DFT results

Q: What does r²SCAN give for La2NiPt3Si4 (P-4m2)?
A: The nearest neighbours (Ni–Si) is 2.45 Å, the nearest neighbours (Pt–Si) is 2.45 Å and the nearest neighbours (La–Si) is 3.25 Å.

Q: What does r²SCAN give for CPtSc3 (Pm-3m)?
A: The mean Bader charge (Sc) is 1.63 e, the mean Bader charge (Pt) is -2.63 e and the mean Bader charge (C) is -2.27 e.

Task: estimate the r²SCAN result for Ni3TiZn2 (P4/mmm).
Answer: magnetisation 0.089 T and spin polarisation at Fermi level 22 %

Task: estimate the r²SCAN result for Ta2PdAl3 (P63/mmc).
Answer: electrons per atom (filled shells, Ta 5d) 4.1, band centre from the Fermi level (filled shells, Ta 5d) -1.90 eV, electrons per atom (filled shells, Pd 4d) 9.2, band centre from the Fermi level (filled shells, Pd 4d) -4.36 eV, electrons per atom (filled shells, Al 3p) 2.3 and band centre from the Fermi level (filled shells, Al 3p) -3.84 eV

Task: estimate the r²SCAN result for Al7Co2Fe2 (C2/m).
Answer: net moment 0.46 μB/atom

Q: What does r²SCAN give for Y2Co2NiB6 (Cmmm)?
A: The colour CIELAB (L*) is 79, the colour CIELAB (a*) is 3, the colour CIELAB (b*) is 5 and the colour CIELAB (C*) is 5.

Q: What does r²SCAN give for Ru3Al2Ge (Cmmm)?
A: The shear modulus is 120 GPa, the Young's modulus is 308 GPa, the Poisson ratio is 0.28, the density is 8.96 g/cm³, the hydrostatic bulk modulus is 231 GPa and the universal anisotropy index is 0.00.

Q: What does r²SCAN give for V4InAlC2 (P-6m2)?
A: The energy of formation is -0.50 eV/atom.

Q: What does r²SCAN give for BFe2Ir (Cmcm)?
A: The energy of formation is -0.18 eV/atom.

Q: What does r²SCAN give for ordered Hf0.5Zr0.5C (R-3m)?
A: The mean Bader basin volume (Hf) is 11.2 Å³, the mean Bader basin volume (Zr) is 11.4 Å³ and the mean Bader basin volume (C) is 14.3 Å³.

Q: What does r²SCAN give for AgInMgPt (F-43m)?
A: The interband ε2 (0.5 eV) is 32, the interband ε2 (0.75 eV) is 40, the interband ε2 (1 eV) is 12, the interband ε2 (1.25 eV) is 5.7, the interband ε2 (1.5 eV) is 3.5 and the interband ε2 (2 eV) is 3.9.

Q: What does r2SCAN+rVV10 give for AcAlBaS4 (P2_1/m)?
A: The electrons per atom (filled shells, S 3p) is 4.9 and the band centre from the valence band top (filled shells, S 3p) is -1.92 eV.

Q: What does r²SCAN give for Cu4Pd3Sc2 (C2/m)?
A: The mean Bader basin volume (Sc) is 9.9 Å³, the mean Bader basin volume (Pd) is 18.4 Å³ and the mean Bader basin volume (Cu) is 13.9 Å³.

Q: What does r2SCAN+rVV10 give for TaTe4I (P-1)?
A: The elastic constant (C44) is 8.8 GPa, the elastic constant (C55) is 14.6 GPa, the elastic constant (C66) is 13.2 GPa, the elastic constant (C14) is 0.1 GPa, the elastic constant (C15) is -0.5 GPa and the elastic constant (C16) is 0.7 GPa.

Task: estimate the r2SCAN+rVV10 result for Cs2NaSb (P6_3/mmc).
Answer: mean Bader basin volume (Cs) 43.3 Å³, mean Bader basin volume (Na) 14.4 Å³ and mean Bader basin volume (Sb) 72.8 Å³

Q: What does r2SCAN+rVV10 give for Ba4Bi2O (P2_1/m)?
A: The volume is 38.9 Å³/atom.

Q: What does r²SCAN give for BiCa3O14Ru4 (R-3m)?
A: The largest spin moment within a sphere is 1.41 μB.

Task: estimate the r²SCAN result for HfSc5Zn4 (P4/mmm).
Answer: nearest neighbours (Sc–Zn) 2.87 Å and nearest neighbours (Sc–Hf) 3.19 Å

Task: estimate the r²SCAN result for orthorhombic Mo2O8Zr.
Answer: elastic constant (C11) 117 GPa, elastic constant (C12) 48.1 GPa, elastic constant (C13) 40.0 GPa, elastic constant (C22) 66.2 GPa, elastic constant (C23) 37.6 GPa and elastic constant (C33) 112 GPa

Task: estimate the r2SCAN+rVV10 result for Rb2PdI3F (Amm2).
Answer: electrons per atom (filled shells, Rb 4p) 6.0, band centre from the valence band top (filled shells, Rb 4p) -10.29 eV, electrons per atom (filled shells, Pd 4d) 9.0, band centre from the valence band top (filled shells, Pd 4d) -1.82 eV, electrons per atom (filled shells, I 5p) 5.4 and band centre from the valence band top (filled shells, I 5p) -1.82 eV

Task: estimate the r²SCAN result for Mo3Nb2W4 (P-3m1).
Answer: energy of formation -0.05 eV/atom

Task: estimate the r²SCAN result for InIr2SnSr (P4/nmm).
Answer: resistivity times mean free path along worst axis 25.4 ×10⁻¹⁶ Ω m²

Task: estimate the r²SCAN result for CaAu6Ga4 (P-6) (remark: elastically unstable).
Answer: density 11.3 g/cm³

Task: estimate the r²SCAN result for GdMg2 (Fd-3m).
Answer: permittivity at 633 nm (ε1) -7.7 and permittivity at 633 nm (ε2) 13